First-principles data

We ran hybrid DFT (HSE06) on the N$_\text{As}$–V$_\text{As}$ complex in zincblende GaAs in F$\bar{4}$3m, No. 216 (N↑ − N↓ equivalent to 1 μB at q = 0 and 0 μB at q = -1, higher-lying local minimum at q = 0) (remark: one charge is never the lowest (negative U); one vibration describes it poorly; from an extrapolated curve; such values missed their lab check) and found that its HR factor, q = 0, starting at the q = -1 geometry is 55. When the band of the bend of H bonded to Si and Sn (the lower in wavenumber of 2 such; one mode per cell) at the reacting site after the step SnH4(g) → SnH3* + H* (at neighbouring atoms of two dimers in one row (bare Si and bare Ge)) on bare Si(001)-2×1 (cell area 2.4 nm²) is calculated with rev-vdW-DF2 (remark: the product may have lower forms; less sure, as it couples to atoms that were held), the vibrational frequency in the harmonic approximation is 524 cm^-1.